First-principles data

surface reaction HCOOH(ads) → COOH(ads) + H(ads) on Ru(101̄5) precovered with 1.8 ethylcyclopentadienyl groups per nm², simulation cell of 1.69 nm² in the surface plane by harmonic transition-state theory on RPBE//rev-vdW-DF2 (remark: an adsorbed state may be short-lived; the saddle is mainly another motion than the bond's breaking) -> lg(k_fwd/s⁻¹) at 200 °C 12.4, lg(k_fwd/s⁻¹) at 300 °C 12.5, lg(k_fwd/s⁻¹) at 400 °C 12.6
amorphous 3:2:1 indium-gallium-zinc oxide, Ga atom (neighbours O at 1.83, 1.86 and 1.89 Å; H at 1.63 Å; nearest metal Zn at 3.22 Å; 1.63 Å from the defect) at an O vacancy holding one H (charge -1; as H on metal; the missing O was bonded to 1 In, 1 Ga and 1 Zn; nearest metals Zn at 1.9 Å, Ga at 1.9 Å, In at 2.2 Å, Ga at 3.2 Å and In at 3.7 Å) by LAK ΔSCF on r2SCAN geometries (remark: not checked against measurements; a learned potential made the glass; metals trap two of the electrons, and in HSE06 such forms are almost never as stable as charge +1; without the cell's charged background, about 0.2 eV higher per unit of positive charge) -> Ga 2p core-level binding energy shift relative to the Ga average in the defect-free film 0.22 eV
defective BaZrO₃ in the perovskite structure with 1 O vacancy and 2 Zr-site Sc per 8 f.u., lowest-energy supercell configuration found, free of stress, orthorhombic Amm2, pseudocubic cell edges a ≤ b ≤ c, single domain at 0 K, clamped cell by LDA (remark: not checked against measurements; functionals disagree on whether it's polar; the cell is polar, so this may be a frozen ferroelectric's response) -> εr along c between E = −1 and +1 MV/cm 45.7, induced polarization ΔPc (E ∥ c, 1 MV/cm) 3.96 μC/cm2, energy-storage density W at E = 1 MV/cm (E ∥ c) 1.98 J/cm³
O migration toward the Co/Si-terminated (110) face of CoSi₂ from just beneath it, 1.2 oxygen atoms per square nanometer, reaching the best surface site from the best buried site no deeper than 2.15 Å by r2SCAN+rVV10 + harmonic transition-state theory on rescaled rev-vdW-DF2 geometries and vibrations (remark: not checked against measurements; a lower route may have been missed) -> log10 of the rate coefficient in 1/s at 200 °C 3.3, log10 of the rate coefficient in 1/s at 300 °C 5.0, log10 of the rate coefficient in 1/s at 400 °C 6.1
wurtzite AlN [P6₃mc], S–Zr complex (S_N–Zr_Al), charge +1, spin 1/2, about Cs symmetry, nucleus: N with 3 Al at 1.85 to 1.87 Å and 1 Zr at 2.13 Å, 2.13 Å from the atom with the most spin by DD-PBE0 on HSE06 geometries -> isotropic hyperfine parameter A_iso of ¹⁴N -0.86 MHz, nitrogen-14 anisotropic hyperfine parameter (A∥ − a)/2 2.26 MHz, ¹⁴N quadrupole coupling constant e²qQ/h -0.66 MHz, integrated spin magnetization in the atom's Voronoi volume 0.055 electrons
amorphous In-Ga-Zn oxide (In:Ga:Zn = 1:4:1), O atom (bonded to 3 Ga and 1 Zn; to 3 Ga without the defect; 3.20 Å from the defect) at an O vacancy holding two H (charge +2; as one H on metal and a hydroxyl; the missing O was bonded to 1 In, 1 Ga and 1 Zn; nearest metals Ga at 2.1 Å, Zn at 2.2 Å, In at 2.7 Å, Ga at 2.8 Å and Zn at 3.1 Å) by r2SCAN (remark: such values missed their lab check; a learned potential made the glass) -> C_Q(¹⁷O) -2.69 MHz, quadrupolar asymmetry 0.78
Cl-substituted 2H-WS₂ (P63/mmc, 1% of S replaced, N_Cl = 3.7×10²⁰ cm⁻³), bulk layered, fixed cell of the undoped crystal (r2SCAN+rVV10), periodic neutral dopants, mirror-only m site, SOC excluded by r2SCAN on r2SCAN+rVV10 geometries (remark: not checked against measurements; another form is close in energy, and other methods may prefer it) -> energy shift upon doping of the lowest majority-spin level of the split conduction band minimum -0.027 eV, spectral weight carried by the lowest component of the split majority-spin conduction band edge 80 %, ΔE on doping (2nd-lowest sublevel of the split CB edge, majority spin) 0.030 eV, majority-spin weight of the second-lowest level split from the CBM 9 %
bare (001) surface of C54-TiSi₂, surface Si atom (bonded to 2 Si and 4 Ti, and to Si of the adsorbate; 0.1 Å above the adsorbate-free surface's top heavy atom; one of 2 alike) beside intact adsorbed SiH2, at a coverage of 0.64/nm² by r2SCAN on r2SCAN+rVV10 geometries (remark: the thin slab distorts; the surface is metastable, as it has a lower form) -> net Bader charge of the silicon atom in the ground state -0.42 e, Bader charge on core-ionised Si, counting the hole's positive charge -1.31 e
one H guest atom on free-standing monolayer 1H-WS₂ with a top-and-bottom pair of V_S (closest possible) by transition-state theory on HSE06-D3(BJ) on r2SCAN+rVV10 geometries (remark: not checked against measurements; only between two bound sites, not for getting free; leaving the opening costs more; rough, by a factor of ten or more; no tunnelling) -> base-10 logarithm of the through-sheet barrier-crossing rate in s⁻¹ (from the landing position, 25 °C) 2.3, base-10 logarithm of the through-sheet barrier-crossing rate in s⁻¹ (from the landing position, 400 °C) 8.3
tetragonal CuAl₂ [I4/mcm], Nb diffusion by exchange with a vacancy, on the Al sublattice, in a pair with one Al vacancy by optB86b-vdW on r2SCAN geometries (remark: not checked against measurements; activation energies built on it missed their lab check) -> Em in the (110) plane 1.53 eV, upper bound on the barrier to 3D long-range migration, Em 2.94 eV, peak energy of the highest impurity–vacancy exchange step, measured from the most strongly bound impurity–vacancy pair 1.48 eV
adsorbed H atom on (CH₃)₃CN-precovered Mo(321), (CH₃)₃CN precoverage 3.0 × 10¹⁴ cm⁻², simulation cell of 1.67 nm² in the surface plane by rev-vdW-DF2 (remark: this method missed its lab check on clean surfaces; the layer has a lower arrangement that the search missed; the search may have missed a lower arrangement of the layer; the clean surface's cell may differ in width) -> adsorption energy difference from the bare surface (positive if weaker) -0.09 eV
In-Ga-O in the amorphous phase (In:Ga at. ratio 1:2), O atom (bonded to 3 Ga; 2.38 Å from the defect) at an O vacancy holding two H (charge +2; as one H on metal and a hydroxyl; the missing O was bonded to 3 Ga; nearest metals Ga at 1.8 Å, Ga at 2.3 Å, Ga at 2.7 Å, Ga at 3.0 Å and Ga at 3.0 Å) by LAK on r2SCAN geometries (remark: such values missed their lab check; a learned potential made the glass) -> C_Q(¹⁷O) 6.51 MHz
CF2 adsorbed on bare Au(111), coverage 0.86 per nm², intact by rev-vdW-DF2 (remark: the same calculation in r2SCAN+rVV10 missed its lab check; the real surface's reconstruction is left out) -> E_slab+ads − E_slab − E_ads,free -1.22 eV
gas-phase oxidative addition Rh(EtCp)(CO) + CH3CH2I → Rh(C2H5)(EtCp)I(CO) by ωB97M-V//ωB97X-D3(BJ) -> Eckart tunneling coefficient of the highest-lying transition state at 100 °C 1, Eckart tunneling coefficient of the highest-lying transition state at 200 °C 1, Eckart tunneling coefficient of the highest-lying transition state at 300 °C 1, Eckart tunneling coefficient of the highest-lying transition state at 400 °C 1
In-Ga-O in the amorphous phase (In:Ga at. ratio 1:1), O atom (bonded to 2 In and 1 Ga at 1.83 to 2.11 Å), no defects, quench #7 by r2SCAN (remark: such values missed their lab check; a learned potential made the glass) -> C_Q(¹⁷O) 3.72 MHz, quadrupolar asymmetry 0.28
β-PbF2(111), reaction Pb(C2H5)* + F* + C2H6(g) → Pb(C2H5)2* + HF(g) at a top Pb atom (originally bonded to 7 F), 1.35 nm² cell by HSE06-D3(BJ)//r2SCAN+rVV10 (remark: not checked against measurements; a state may be metastable; includes a rearrangement of the surface; may include a rearrangement of the surface) -> ligand-uptake reaction energy 1.96 eV
amorphous InGaZnO₄ with 6.9 OH groups/nm², C atom (bonded to 2 H, C and Zn; one of 2 alike) of intact adsorbed ZnEt2, at a coverage of 0.43/nm² by r2SCAN ΔSCF on r2SCAN+rVV10 geometries (remark: not checked against measurements; one small patch, and a learned potential made the glass; the surface is metastable, as it has a lower form) -> C 1s CLS relative to C bonded to 2 H, C and Zn in gas-phase DEZ -1.24 eV, ΔBE_initial(C 1s) vs C bonded to 2 H, C and Zn in gas-phase ZnEt2 -0.14 eV, final-state (screening) part of the C 1s shift (relative to C bonded to 2 H, C and Zn in gaseous ZnEt2) -1.10 eV
CH3C(C)CH3 adsorbed on Al-terminated D023-ZrAl3(110) by RPBE//rev-vdW-DF2 (remark: the same calculation in rev-vdW-DF2 missed its lab check) -> formation energy ΔEf with respect to gaseous CH₄ and H₂ 4.57 eV
hexagonal TaB₂ [P6/mmm], C interstitial (Cᵢ), most stable site, C next to 2 B, host B displaced off the lattice sites, C taken from diamond by r2SCAN (remark: not checked against measurements; the real crystal is probably full of vacancies, unlike this ideal one) -> E_sol (no ZPE) 5.63 eV
aminated monoclinic HfO2(001), with 3.8 bridging NH2 and 3.8 bridging OH per nm², band of the rock of NH2 bonded to two Hf (3 modes per cell) at the reacting site before the step N-H* + HfCl4 → N-HfCl3* + HCl, 1.1 nm² cell by r2SCAN+rVV10 (remark: such values missed their lab check in r2SCAN+rVV10) -> intensity-weighted mean harmonic frequency 582 1/cm, harmonic frequency with H replaced by D 462 1/cm
polar Pca2₁ phase of HfO₂ with 6.25 cat.% Ba and 6.25 cat.% W, zero stress, single Hf₂₈Ba₂W₂O₆₄ SQS, lowest-energy unconstrained switching path found, 32 f.u. reversed by PBEsol (remark: not checked against measurements; the path passes a structure below both polar states; the saddle is unconfirmed) -> energy barrier for polarization reversal 9.6 meV per formula unit
amorphous In-Ga-Zn oxide (In:Ga:Zn = 1:3:2), In atom (bonded to 6 O; 3.89 Å from the defect) at an O vacancy holding one H (charge -1; as H on metal; the missing O was bonded to 2 Ga and 2 Zn; nearest metals Ga at 1.8 Å, Zn at 2.2 Å, Ga at 2.4 Å, Zn at 3.3 Å and Ga at 3.6 Å) by r2SCAN (remark: not checked against measurements; a learned potential made the glass; metals trap two of the electrons, and in HSE06 such forms are almost never as stable as charge +1; without the cell's charged background, about 0.2 eV higher per unit of positive charge; with the core hole its sign may differ) -> initial-state contribution to the In 1s binding energy shift from the average over In atoms in the defect-free film -0.15 eV, In 1s binding energy shift in the initial-state approximation, relative to the same atom without the defect 0.21 eV
hexagonal Re [P6₃/mmc], freestanding 2.23 nm (0001) film, 10-layer slab by PBEsol + non-self-consistent spin-orbit coupling on rescaled r2SCAN geometries -> DOS at EF 0.669 states/(eV atom)
h-BN [P6₃/mmc], C–C complex (C_N–C_N), at the measured lattice, charge +1, spin 1/2, about C2v symmetry, nucleus: B with 3 N at 1.43 to 1.46 Å, 2.92 Å from the atom with the most spin, mean of 2 alike by r2SCAN on HSE06 geometries -> boron-11 quadrupole coupling constant (QCC) 3.81 MHz, integrated spin magnetization in the atom's Voronoi volume 0.006 electrons
Cd-doped 3C-SiC (F-43m) with 3.12% of the Si sites substituted (1.5×10²¹ cm⁻³), neutral dopants on a regular lattice, r2SCAN cell of the dopant-free crystal, SOC off by r2SCAN (remark: not checked against measurements) -> total moment μ_tot per dopant 2 μB, Cd magnetic moment 0.19 μB, mag. moment on the atoms bonded to Cd 0.67 μB
elementary step H₂O₂* → 2OH* on the Pt(111) surface by optB88-vdW//rev-vdW-DF2 (remark: the same calculation in rev-vdW-DF2 missed its lab check) -> activation energy (Ea) relative to the adsorbed reactant state 0.14 eV, energy of the activated complex relative to the reactant in the gas phase -0.38 eV
orthorhombic antipolar Hf₀.₅Zr₀.₅O₂ (space group No. 61, Pbca) containing scandium on 6.25% and phosphorus on 6.25% of its cation sites, σ = 0, single SQS configuration, Hf₁₄Zr₁₄Sc₂P₂O₆₄ by r2SCAN+rVV10 (remark: not checked against measurements) -> minimum pseudocubic lattice parameter 5.035 angstrom, middle pseudocubic lattice parameter 5.082 angstrom, longest pseudocubic lattice constant 5.209 angstrom
Al diffusion along the coincidence interface of Ru(0001) with Ta-terminated WC-type TaN(0001), matched at 16:13 surface cells, rotated by 13.9°, TaN strained by 2.2% and 2.2% by RPBE (remark: the same calculation in r2SCAN missed its lab check; an idealized interface) -> segregation energy referenced to the solute's lowest-energy site in bulk Ru (negative values favor segregation) -0.30 eV
4H-SiC [P63mc], interstitial Au, 4H polytype, charge +1 by r2SCAN (remark: rough, as a distortion around the defect is nearly unstable; its structure depends on the supercell's size) -> on-site IFC of Au (softest axis) 4.3 eV/Å², on-site force constant of Au along the intermediate principal axis 16.5 eV/Å², on-site force constant of Au along the stiffest direction 50.7 eV/Å²
rutile-TiO₂(110), adsorbate-free, reaction SiH3(NiPr2) → SiH3* + NiPr2* (dissociative adsorption), 1.15 nm² slab cell by RPBE//r2SCAN+rVV10 (remark: r2SCAN+rVV10 missed its lab check on barriers; sensitive to the slab's thickness) -> transition-state energy relative to the adsorbed state 1.95 eV, TS energy vs. separated reactants 2.25 eV, reverse barrier 1.78 eV, overall barrier height, largest energy difference between any state and a later, higher one 2.25 eV
α-cristobalite SiO2(101) with 4.9 single silanols per nm², band of the Si-O stretch of OH bonded to Ru and Si (mixed with the bend of CH bonded to two C and Ru; one mode per cell) at the reacting site after the step O-H* + RuCp2 → O-Ru(C5H5)* + CpH, 1.6 nm² cell by PBEsol (remark: not checked against measurements; the product may have lower forms) -> IR intensity per cell with the field normal to the surface 64 km/mol
pristine (11̄02) face of the α polymorph of Al₂O₃, ordered monolayer of the phosphonic acid C12H27O3P (R-PO(OH)2 → RPO3H* + H*, R = dodecyl, H* on a surface anion), grafting density 4.11 molecules/nm², 1 per simulation cell by optB88-vdW on rev-vdW-DF2 geometries (remark: this kind of calculation missed its lab check; such changes were mostly too negative) -> coating-induced vacuum level shift without band bending -1.14 eV